TaH3Cp2 adsorbed on N-terminated ε-TaN(10-11); optB88-vdW//rev-vdW-DF2 (remark: the same calculation in rev-vdW-DF2 missed its lab check; an adsorbate's ring lies on the surface, and has nearly left its metal); adsorption energy (negative if bound) -3.59 eV; formation energy (against Ta(s), CH4(g) and H2(g)) 7.25 eV